Relaxed structures from a DFT study of a C vacancy near the interface of SiO2 on 4H-SiC(1-100)

They can include metastable forms and reference structures, such as a clean host or a free molecule. Learned potentials proposed many of the starting structures, and made any amorphous part.

A periodic cell (C79H4O69Si112, charge -3, net moment 1 μB), relaxed in r2SCAN:
264
Lattice="12.3112 0 0 0 10.0772 0 -0.1149 0.7693 25.09" pbc="T T T"
Si 7.631 5.159 0.19
Si 4.534 5.268 0.179
C 7.767 7.064 0.2
C 1.494 7.175 0.24
C 4.611 7.183 0.155
H 3.039 10.021 0.178
Si 1.482 5.283 0.322
Si 10.753 5.135 0.359
C 10.748 7.027 0.375
C 6.081 4.566 1.044
Si 6.101 2.682 1.143
Si 3.031 2.771 1.128
C 9.156 4.531 1.125
Si 3.061 7.753 1.147
Si 6.17 7.762 1.065
Si 12.299 2.64 1.167
Si 9.188 2.687 1.232
C 12.304 4.526 1.173
C 3.039 4.667 1.18
Si 9.217 7.748 1.206
Si 12.285 7.75 1.2
C 3.047 9.62 1.201
C 6.172 9.645 1.162
C 9.196 9.644 1.182
C 12.238 9.628 1.196
Si 4.595 0.192 2.038
C 1.533 2.076 2.027
C 4.556 2.092 1.999
Si 1.504 0.183 2.059
Si 7.668 0.18 2.104
Si 10.727 0.176 2.111
C 7.637 2.077 2.067
C 10.745 2.071 2.069
C 6.152 7.107 2.85
Si 6.114 5.209 2.885
Si 9.183 5.204 2.927
C 3.057 7.127 2.919
C 9.207 7.1 2.944
C 12.289 7.091 2.945
Si 3.048 5.239 2.958
Si 12.286 5.191 2.962
Si 1.516 2.694 3.829
Si 4.572 2.7 3.81
Si 7.653 2.697 3.841
Si 10.745 2.693 3.845
C 1.515 4.584 3.837
C 4.59 4.59 3.8
C 7.646 4.584 3.799
C 10.728 4.58 3.812
Si 4.603 7.741 3.806
Si 7.664 7.725 3.827
C 1.502 9.622 3.824
C 4.597 9.63 3.806
C 7.669 9.614 3.848
Si 1.517 7.734 3.851
Si 10.748 7.721 3.854
C 10.737 9.611 3.854
Si 3.048 0.167 4.724
Si 6.123 0.175 4.727
Si 12.283 0.169 4.745
C 3.049 2.065 4.693
C 6.114 2.071 4.69
C 9.201 2.07 4.715
C 12.282 2.067 4.701
Si 9.206 0.171 4.751
Si 1.506 5.215 5.635
Si 4.584 5.222 5.598
Si 7.657 5.219 5.602
Si 10.74 5.218 5.611
C 1.509 7.107 5.611
C 4.593 7.115 5.574
C 7.662 7.11 5.59
C 10.742 7.106 5.605
Si -0.028 2.695 6.494
Si 3.035 2.694 6.483
Si 6.119 2.696 6.476
Si 9.212 2.698 6.506
C 3.056 4.582 6.483
C 6.119 4.583 6.465
C 9.202 4.587 6.48
C 12.265 4.58 6.486
Si -0.026 7.723 6.543
Si 3.039 7.72 6.544
Si 6.122 7.733 6.497
Si 9.207 7.732 6.51
C 3.046 9.612 6.483
C 6.128 9.623 6.485
C 9.211 9.623 6.507
C 12.278 9.614 6.499
C 1.497 2.053 7.334
C 4.585 2.066 7.327
C 7.662 2.072 7.354
C 10.75 2.078 7.391
Si 1.506 10.232 7.411
Si 4.577 10.243 7.379
Si 7.668 10.253 7.388
Si 10.758 10.252 7.416
Si -0.032 5.224 8.296
Si 3.038 5.226 8.294
Si 6.111 5.225 8.252
Si 9.216 5.23 8.279
C 3.037 7.096 8.294
C 6.129 7.114 8.256
C 9.2 7.12 8.271
C 12.254 7.096 8.277
Si 1.487 2.686 9.122
Si 4.582 2.702 9.094
Si 7.662 2.704 9.135
C 1.498 4.533 9.111
C 7.655 4.591 9.097
C 4.586 9.604 9.132
Si 10.761 2.717 9.195
C 4.607 4.583 9.166
C 10.729 4.599 9.205
Si 4.568 7.71 9.18
Si 7.666 7.74 9.166
Si 10.752 7.729 9.212
C 1.496 9.638 9.157
C 7.676 9.628 9.151
C 10.759 9.63 9.18
Si 1.406 7.658 9.474
C 3.052 2.039 9.91
C 6.108 2.062 9.961
C 9.196 2.074 10.018
Si 3.037 10.207 10.026
Si 6.115 10.251 10.005
C -0.02 2.104 10.097
Si -0.005 10.269 10.096
Si 9.225 10.264 10.052
Si 7.653 5.244 10.849
Si 1.532 5.386 10.849
Si 4.634 5.238 10.991
Si 10.748 5.29 11.022
C 4.624 7.113 10.954
C 7.673 7.138 10.952
C 10.725 7.156 10.998
Si 3.032 2.718 11.6
Si 0.255 7.783 11.648
Si 6.063 2.677 11.715
C 3.055 4.574 11.743
Si 9.218 2.693 11.791
C 9.134 4.566 11.761
Si 2.878 7.654 11.805
Si 6.13 7.789 11.833
C 3.079 9.598 11.807
C 6.138 9.669 11.772
C 9.226 9.694 11.842
Si -0.001 2.788 11.91
C 6.216 4.549 11.854
C -0.031 4.661 11.909
Si 9.219 7.808 11.87
C -0.018 9.679 11.889
C 1.613 2.071 12.645
C 4.524 2.09 12.594
C 7.608 2.115 12.627
Si 4.577 10.273 12.646
C 10.737 2.103 12.711
Si 1.568 10.247 12.663
Si 7.652 10.325 12.663
Si 10.785 10.302 12.767
O 8.708 4.943 13.148
O 12.244 7.147 13.222
O 3.441 6.917 13.289
Si 3.022 5.363 13.431
Si 7.163 4.445 13.497
Si 0.118 5.575 13.539
O 6.389 7.492 13.473
O 8.991 7.567 13.52
H 10.663 2.508 13.729
O 7.32 2.837 13.889
O 2.12 2.535 13.96
Si 3.76 2.785 14.1
H 4.636 9.825 14.058
O 1.582 5.282 14.174
O 7.617 9.726 14.194
O 1.705 9.772 14.23
O 4.005 4.399 14.349
Si 7.665 8.095 14.31
O 10.802 9.859 14.371
O 11.424 5.166 14.781
O 6.674 5.12 14.861
O 4.186 2.075 15.482
Si 1.747 9.024 15.635
O 2.774 7.762 15.75
O 7.659 7.817 15.924
Si 11.185 9.432 15.87
O 0.23 8.541 15.978
Si 11.355 4.728 16.314
O 11.043 3.134 16.425
Si 6.106 5.166 16.355
O 5.079 6.422 16.456
O 9.967 8.7 16.628
O 11.507 0.636 16.806
Si 3.984 7.54 16.801
O 2.268 10.107 16.758
Si 4.194 2.85 16.888
O 5.487 3.793 16.959
O 2.963 3.882 17.099
O 0.448 4.962 17.148
O 10.126 5.462 17.07
O 4.625 9.038 17.09
Si 8.509 8.356 17.216
O 7.403 5.28 17.282
Si 11.701 2.066 17.438
O 0.938 2.449 17.718
Si 3.585 10.168 17.698
Si 1.535 3.955 17.819
O 4.17 1.591 17.929
Si 8.8 5.546 17.985
O 7.772 9.639 17.963
O 3.265 7.113 18.208
O 8.681 7.153 18.339
O 11.029 2.18 18.908
O 8.901 4.378 19.141
O 3.201 9.612 19.186
O 1.819 4.355 19.367
Si 3.347 8.032 19.535
Si 8.019 10.21 19.487
O 9.594 9.81 19.622
O 7.89 1.797 19.772
O 4.825 7.787 20.14
Si 8.566 3.262 20.297
O 11.713 8.18 20.335
Si 11.284 2.182 20.504
O 2.102 7.621 20.464
O 7.021 9.328 20.478
Si 10.685 9.391 20.733
Si 1.214 4.356 20.859
O 11.549 0.663 21.021
O 0.2 3.103 21.001
O 9.907 2.799 21.088
O 0.397 5.755 21.051
Si 0.627 7.362 21.061
Si 6.113 8.076 21.066
O 6.938 6.683 21.233
O 7.786 4.188 21.422
O 2.438 4.154 21.938
O 9.701 8.98 21.939
Si 7.81 5.655 22.154
O 9.252 6.434 22.323
O 5.487 8.339 22.526
O 0.627 7.908 22.567
Si 9.39 7.893 23.064
O 2.938 8.964 23.117
Si 2.741 4.51 23.493
Si 4.476 8.92 23.627
O 4.095 5.419 23.745
O 7.327 5.47 23.701
Si 1.409 8.788 23.659
O 0.767 10.3 23.685
O 4.972 10.487 23.736
O 7.649 0.888 23.86
O 10.494 0.861 23.891
O 1.456 5.424 23.899
O 8.007 8.232 23.886
H 10.692 5.497 24.033
O 10.663 8.118 24.043
Si 11.982 1.028 24.579
Si 6.175 1.106 24.568
Si 9.071 1.195 24.613
O 2.858 3.257 24.557
O 5.965 2.717 24.743
O -0.094 2.648 24.765
O 9.079 2.818 24.812

A periodic cell (C79H4O69Si112, charge -2), relaxed in r2SCAN:
264
Lattice="12.3112 0 0 0 10.0772 0 -0.1149 0.7693 25.09" pbc="T T T"
Si 7.642 5.177 0.195
Si 4.547 5.29 0.178
C 7.78 7.082 0.208
C 1.507 7.197 0.24
C 4.626 7.205 0.153
H 3.052 10.044 0.174
Si 1.496 5.306 0.321
Si 10.767 5.157 0.359
C 10.761 7.049 0.374
Si 6.115 2.703 1.141
Si 3.045 2.795 1.128
C 6.094 4.588 1.052
C 9.172 4.554 1.132
Si 3.074 7.777 1.138
Si 6.184 7.785 1.061
Si 0.001 2.664 1.166
Si 9.203 2.709 1.233
C 0.007 4.551 1.178
C 3.053 4.69 1.183
Si 9.234 7.771 1.208
Si 12.297 7.774 1.193
C 3.061 9.645 1.197
C 6.187 9.668 1.16
C 9.211 9.666 1.182
C 12.251 9.653 1.196
Si 4.611 0.217 2.028
C 1.545 2.102 2.03
C 4.57 2.115 2
Si 1.517 0.209 2.051
Si 7.683 0.203 2.1
Si 10.74 0.2 2.108
C 7.652 2.1 2.069
C 10.76 2.096 2.075
C 6.174 7.13 2.849
Si 6.13 5.231 2.884
Si 9.201 5.227 2.93
C -0.008 7.118 2.946
C 3.072 7.154 2.917
Si -0.011 5.217 2.961
Si 3.064 5.265 2.955
C 9.232 7.123 2.954
Si 1.53 2.723 3.825
Si 4.589 2.724 3.804
Si 7.668 2.72 3.839
Si 10.758 2.72 3.847
C 1.529 4.612 3.841
C 4.605 4.614 3.801
C 7.664 4.608 3.804
C 10.746 4.608 3.824
Si 7.687 7.749 3.825
Si 1.53 7.763 3.838
Si 4.627 7.767 3.786
C 7.686 9.638 3.849
C 1.515 9.652 3.82
C 4.614 9.656 3.799
Si 10.771 7.747 3.861
C 10.751 9.636 3.857
Si -0.017 0.199 4.736
Si 3.065 0.2 4.706
Si 6.139 0.199 4.72
C -0.015 2.099 4.71
C 3.062 2.096 4.691
C 6.129 2.094 4.689
C 9.216 2.095 4.721
Si 9.219 0.195 4.751
Si 1.524 5.245 5.63
Si 4.607 5.245 5.59
Si 7.677 5.241 5.602
Si 10.757 5.246 5.62
C 1.53 7.138 5.606
C 4.627 7.14 5.552
C 7.694 7.132 5.592
C 10.775 7.135 5.632
Si -0.019 2.735 6.497
Si 3.057 2.725 6.475
Si 6.134 2.716 6.471
Si 9.223 2.721 6.509
C -0.026 4.623 6.509
C 3.073 4.611 6.484
C 6.136 4.604 6.464
C 9.22 4.611 6.491
Si 3.083 7.757 6.481
Si 6.153 7.755 6.484
Si 9.232 7.757 6.519
C -0.022 9.648 6.496
C 3.058 9.648 6.467
C 6.144 9.644 6.48
C 9.225 9.647 6.513
Si 0.01 7.76 6.555
C 1.511 2.111 7.338
C 4.599 2.083 7.321
C 7.674 2.091 7.358
C 10.764 2.107 7.401
Si 1.513 10.299 7.369
Si 4.594 10.263 7.368
Si 7.678 10.273 7.389
Si 10.765 10.282 7.416
Si 6.128 5.239 8.249
C 3.106 7.127 8.215
C 6.166 7.128 8.236
Si 3.067 5.246 8.287
Si 9.226 5.246 8.288
Si -0.012 5.255 8.321
C 0.023 7.143 8.35
C 9.243 7.138 8.292
Si 1.502 2.718 9.135
Si 4.594 2.712 9.085
Si 7.665 2.716 9.139
C 1.517 4.595 9.148
C 7.665 4.603 9.104
C 4.588 9.611 9.119
C 1.49 9.708 9.108
Si 10.766 2.736 9.204
C 4.616 4.588 9.156
C 10.745 4.625 9.222
Si 4.621 7.712 9.174
Si 1.637 7.822 9.228
Si 7.685 7.751 9.171
Si 10.781 7.764 9.231
C 7.68 9.64 9.155
C 10.76 9.655 9.188
C 3.062 2.051 9.899
C 6.111 2.065 9.961
C 9.202 2.091 10.026
Si 3.036 10.232 10.008
Si 6.108 10.252 10.003
C -0.009 2.122 10.113
Si -0.02 10.292 10.102
Si 9.216 10.282 10.063
Si 7.643 5.244 10.859
C 4.63 7.064 10.898
Si 4.636 5.225 10.987
Si 1.585 5.256 10.954
Si 10.751 5.286 11.042
C 7.68 7.139 10.955
C 10.78 7.178 11.032
Si 2.439 7.527 11.498
Si 3.042 2.655 11.612
Si 6.044 2.652 11.725
C 2.963 9.538 11.732
Si 9.2 2.702 11.8
C 3.08 4.483 11.764
C 9.128 4.578 11.776
Si 6.088 7.765 11.819
C 6.095 9.646 11.761
Si -0.013 2.784 11.938
C 6.208 4.53 11.863
C -0.036 4.663 11.939
Si 9.195 7.824 11.888
C 9.196 9.705 11.855
C 12.227 9.703 11.918
Si 0.076 7.827 11.956
C 4.507 2.02 12.601
C 7.594 2.105 12.631
Si 4.493 10.174 12.618
C 1.597 2.06 12.657
C 10.713 2.13 12.734
Si 1.54 10.243 12.662
Si 7.601 10.314 12.669
Si 10.728 10.343 12.806
O 3.063 6.929 13.054
O 8.694 4.94 13.159
Si 2.943 5.351 13.404
O 12.064 7.103 13.439
Si 7.148 4.435 13.511
O 6.35 7.464 13.463
O 8.957 7.569 13.523
Si 0.055 5.513 13.625
H 10.634 2.553 13.744
O 7.306 2.824 13.892
O 2.113 2.524 13.961
H 4.536 9.707 14.022
Si 3.753 2.797 14.093
O 1.532 5.219 14.209
O 1.683 9.744 14.214
O 7.563 9.707 14.193
O 3.98 4.432 14.321
Si 7.617 8.077 14.317
O 10.795 9.876 14.396
O 11.362 5.005 14.806
O 6.665 5.101 14.877
O 4.189 2.1 15.474
Si 1.751 9 15.624
O 2.793 7.744 15.711
O 7.627 7.803 15.927
Si 11.178 9.404 15.892
O 0.233 8.524 15.973
Si 11.306 4.646 16.363
Si 6.096 5.155 16.374
O 10.982 3.062 16.495
O 5.074 6.414 16.453
O 9.952 8.644 16.602
O 2.273 10.086 16.738
Si 3.981 7.532 16.799
O 11.485 0.575 16.873
Si 4.176 2.847 16.896
O 5.463 3.793 16.978
O 2.932 3.864 17.102
O 10.098 5.433 17.087
O 4.623 9.028 17.085
O 0.408 4.906 17.162
Si 8.495 8.337 17.217
O 7.387 5.263 17.306
Si 11.684 2.009 17.495
O 0.927 2.402 17.726
Si 3.58 10.154 17.694
Si 1.51 3.913 17.835
O 4.157 1.578 17.92
Si 8.78 5.53 18.014
O 7.783 9.634 17.957
O 3.247 7.112 18.197
O 8.664 7.141 18.346
O 11.038 2.157 18.968
O 8.893 4.369 19.17
O 3.191 9.602 19.179
O 1.789 4.319 19.38
Si 3.34 8.022 19.533
Si 8.027 10.202 19.486
O 9.603 9.804 19.621
O 7.895 1.786 19.784
O 4.822 7.776 20.131
Si 8.561 3.25 20.325
O 11.708 8.172 20.348
O 2.1 7.611 20.465
O 7.022 9.316 20.466
Si 11.28 2.171 20.563
Si 10.681 9.384 20.744
Si 1.205 4.347 20.881
O 11.543 0.649 21.067
O 9.897 2.79 21.129
O 0.193 3.096 21.061
O 0.397 5.751 21.069
Si 0.627 7.358 21.07
Si 6.112 8.07 21.056
O 6.935 6.677 21.237
O 7.778 4.18 21.446
O 2.446 4.161 21.944
O 9.681 8.98 21.939
Si 7.805 5.653 22.163
O 9.248 6.433 22.34
O 5.491 8.349 22.517
O 0.637 7.918 22.573
Si 9.385 7.897 23.069
O 2.95 8.983 23.117
Si 2.754 4.524 23.494
Si 4.489 8.938 23.618
O 7.324 5.483 23.714
Si 1.42 8.807 23.654
O 0.782 10.321 23.687
O 4.989 10.503 23.733
O 4.107 5.434 23.75
O 7.665 0.91 23.859
O 10.509 0.882 23.891
O 1.469 5.44 23.904
O 8.009 8.248 23.9
H 10.708 5.513 24.036
O 10.664 8.133 24.042
Si 6.19 1.127 24.562
Si 11.996 1.051 24.574
Si 9.086 1.218 24.61
O 2.871 3.275 24.563
O 5.978 2.738 24.745
O -0.081 2.671 24.768
O 9.096 2.841 24.816

A periodic cell (C79H4O69Si112, charge -2), relaxed in r2SCAN:
264
Lattice="12.3112 0 0 0 10.0772 0 -0.1149 0.7693 25.09" pbc="T T T"
Si 7.633 5.151 0.192
Si 4.533 5.258 0.184
C 7.77 7.056 0.213
C 4.61 7.173 0.165
H 3.035 10.007 0.192
Si 1.481 5.272 0.326
C 1.493 7.163 0.25
Si 10.754 5.124 0.363
C 10.751 7.017 0.387
C 6.082 4.556 1.049
Si 6.101 2.671 1.148
Si 3.03 2.759 1.129
C 9.157 4.521 1.131
Si 6.169 7.752 1.073
Si 12.299 2.628 1.176
Si 9.19 2.676 1.239
C 12.304 4.514 1.181
C 3.038 4.655 1.187
Si 3.059 7.74 1.156
Si 9.222 7.738 1.218
Si 12.287 7.738 1.212
C 3.046 9.607 1.215
C 6.172 9.635 1.173
C 9.199 9.633 1.194
C 12.239 9.616 1.21
Si 4.594 0.18 2.046
C 1.533 2.062 2.037
C 4.555 2.079 2.006
Si 1.504 0.168 2.071
Si 7.669 0.169 2.11
Si 10.73 0.163 2.123
C 7.638 2.066 2.073
C 10.746 2.059 2.08
Si 6.114 5.196 2.887
Si 9.185 5.191 2.93
C 3.055 7.112 2.934
C 6.152 7.095 2.861
Si 3.048 5.224 2.963
Si 12.287 5.176 2.967
C 9.216 7.087 2.96
C 12.293 7.077 2.962
Si 1.517 2.677 3.835
Si 4.571 2.684 3.812
Si 7.654 2.684 3.842
C 1.515 4.568 3.846
C 4.591 4.575 3.805
C 7.647 4.572 3.803
C 10.729 4.567 3.82
Si 4.601 7.726 3.815
Si 7.668 7.713 3.829
C 1.503 9.605 3.842
C 4.596 9.616 3.818
Si 10.747 2.679 3.852
Si 1.517 7.717 3.869
Si 10.757 7.706 3.873
C 7.671 9.603 3.856
C 10.741 9.596 3.871
Si 3.047 0.147 4.738
Si 6.125 0.163 4.728
C 3.049 2.045 4.703
C 12.283 2.048 4.714
C 6.115 2.058 4.694
C 9.201 2.057 4.722
Si 12.287 0.148 4.763
Si 9.207 0.159 4.756
Si 1.506 5.197 5.639
Si 4.584 5.204 5.597
Si 7.659 5.207 5.598
Si 10.741 5.203 5.614
C 1.513 7.088 5.639
C 4.592 7.098 5.59
C 7.669 7.098 5.592
C 10.757 7.091 5.636
Si -0.028 2.672 6.5
Si 3.035 2.668 6.486
Si 6.121 2.685 6.472
Si 9.211 2.687 6.506
C 3.056 4.556 6.486
C 6.121 4.571 6.465
C 9.201 4.575 6.484
C 12.264 4.56 6.491
Si 6.131 7.722 6.488
Si 9.21 7.721 6.509
C -0.031 9.589 6.527
C 3.046 9.588 6.506
C 6.13 9.612 6.49
C 9.211 9.612 6.515
Si -0.009 7.699 6.599
Si 3.042 7.696 6.575
C 1.496 2.009 7.345
C 4.59 2.053 7.33
C 7.663 2.064 7.358
C 10.746 2.065 7.4
Si 1.506 10.183 7.447
Si 4.582 10.231 7.379
Si 7.669 10.246 7.388
Si 10.755 10.239 7.422
Si 6.117 5.218 8.24
C 6.154 7.107 8.247
Si 3.048 5.211 8.282
Si 9.209 5.222 8.271
Si 12.265 5.215 8.286
C 3.067 7.063 8.33
C 9.199 7.113 8.275
C -0.032 7.073 8.365
Si 1.483 2.651 9.105
Si 4.591 2.698 9.085
Si 7.661 2.702 9.131
C 1.488 4.486 9.063
C 7.653 4.59 9.099
Si 4.607 7.702 9.145
C 4.592 9.599 9.138
Si 10.75 2.709 9.194
C 4.615 4.575 9.162
C 10.716 4.59 9.207
Si 7.672 7.742 9.162
Si 10.741 7.722 9.195
C 1.496 9.603 9.225
C 7.675 9.627 9.157
C 10.751 9.623 9.192
Si 1.486 7.58 9.787
C 3.057 2.044 9.902
C 6.11 2.063 9.962
C 9.19 2.074 10.027
Si 3.043 10.228 10.02
Si 6.118 10.256 10.007
C -0.029 2.102 10.102
Si -0.015 10.277 10.094
Si 9.216 10.267 10.057
Si 1.467 5.264 10.764
Si 7.642 5.252 10.843
C 4.727 7.118 10.936
Si 4.643 5.237 10.966
Si 10.71 5.276 11.008
C 7.673 7.147 10.954
C 10.633 7.155 11.007
Si 3.025 2.728 11.581
Si 3.103 7.788 11.574
Si -0.046 7.86 11.602
Si 6.064 2.694 11.706
C 3.017 4.604 11.685
Si 9.201 2.702 11.792
C 9.114 4.572 11.764
Si 6.172 7.815 11.841
C 3.1 9.648 11.823
C 6.133 9.692 11.784
Si -0.022 2.783 11.908
C 6.207 4.562 11.851
C -0.055 4.661 11.885
Si 9.16 7.827 11.885
C 9.208 9.709 11.854
C 12.25 9.709 11.906
C 1.607 2.088 12.635
C 4.518 2.139 12.584
C 7.596 2.133 12.635
C 10.718 2.127 12.727
Si 1.558 10.26 12.669
Si 4.59 10.326 12.675
Si 7.641 10.349 12.677
Si 10.748 10.335 12.794
O 8.695 4.96 13.145
O 3.078 6.991 13.06
O 0.131 7.153 13.107
Si 2.937 5.393 13.349
Si 7.15 4.464 13.502
Si 0.117 5.577 13.512
O 6.374 7.518 13.487
O 8.968 7.581 13.532
H 10.644 2.544 13.74
O 2.124 2.562 13.94
O 7.307 2.857 13.892
Si 3.759 2.865 14.078
H 4.649 9.893 14.089
O 1.552 5.239 14.171
O 7.606 9.75 14.206
O 1.696 9.796 14.228
O 3.987 4.501 14.26
Si 7.652 8.121 14.339
O 10.78 9.85 14.376
O 11.4 5.272 14.756
O 6.65 5.142 14.856
O 4.206 2.18 15.458
Si 1.753 9.038 15.631
O 2.806 7.788 15.702
O 7.668 7.847 15.944
Si 11.19 9.457 15.882
O 0.232 8.55 15.961
Si 11.362 4.789 16.293
O 11.069 3.188 16.379
Si 6.117 5.208 16.365
O 5.093 6.468 16.451
O 9.975 8.743 16.657
O 11.543 0.687 16.758
Si 3.994 7.583 16.794
O 2.266 10.118 16.753
Si 4.194 2.911 16.888
O 5.491 3.846 16.982
O 2.966 3.95 17.07
O 0.46 5.024 17.111
O 10.136 5.503 17.064
O 4.629 9.084 17.071
Si 8.516 8.388 17.244
O 7.429 5.319 17.26
Si 11.717 2.116 17.405
O 0.949 2.509 17.686
Si 3.585 10.203 17.694
Si 1.541 4.016 17.8
O 4.152 1.635 17.901
Si 8.813 5.575 17.991
O 7.764 9.664 17.976
O 3.257 7.166 18.189
O 8.692 7.178 18.354
O 11.037 2.2 18.872
O 8.902 4.397 19.13
O 3.216 9.651 19.182
O 1.827 4.404 19.347
Si 3.345 8.067 19.534
Si 8.011 10.232 19.505
O 9.584 9.826 19.635
O 7.885 1.819 19.776
O 4.821 7.806 20.136
Si 8.569 3.283 20.293
O 11.706 8.197 20.34
Si 11.293 2.2 20.473
O 2.093 7.659 20.45
O 7.012 9.347 20.49
Si 10.682 9.41 20.742
Si 1.223 4.378 20.844
O 11.551 0.685 21.002
O 0.215 3.119 20.959
O 0.403 5.773 21.041
O 9.921 2.822 21.062
Si 0.625 7.38 21.059
Si 6.109 8.087 21.07
O 6.939 6.696 21.229
O 7.794 4.207 21.418
O 2.438 4.164 21.93
O 9.709 9.001 21.959
Si 7.811 5.671 22.155
O 9.252 6.451 22.327
O 5.484 8.332 22.534
O 0.627 7.907 22.571
Si 9.395 7.904 23.076
O 2.937 8.954 23.129
Si 2.739 4.504 23.492
Si 4.474 8.912 23.636
O 7.328 5.475 23.701
Si 1.408 8.78 23.669
O 0.769 10.293 23.698
O 4.969 10.478 23.749
O 4.093 5.411 23.751
O 7.649 0.878 23.873
O 10.496 0.851 23.904
O 1.453 5.415 23.904
O 8.013 8.235 23.906
H 10.692 5.489 24.037
O 10.67 8.115 24.058
Si 11.983 1.018 24.589
Si 6.175 1.096 24.576
Si 9.073 1.184 24.623
O 2.854 3.251 24.558
O -0.093 2.637 24.777
O 5.964 2.708 24.751
O 9.081 2.808 24.822
